Computed values

| compound | space group | system | functional | result |
|---|---|---|---|---|
| CrN2 | P-6m2 | (11-20) surface, 8.0 Å film | MACE-MPA-0+D3(BJ) (machine-learned potential) | surface energy γ 2.8 J/m² |
| La₂ScZn intermetallic | P4mm | - | rMS-RPBEl | theoretical energy band gap 0.0 eV |